First-principles data

r²SCAN run on Mg2Y2Cu(110) (Ibam), 11.5 Å film finished: ⟨d_NN⟩ = 2.809 Å, slab thickness between the outermost nuclei = 10.37 Å, min. internuclear distance = 2.672 Å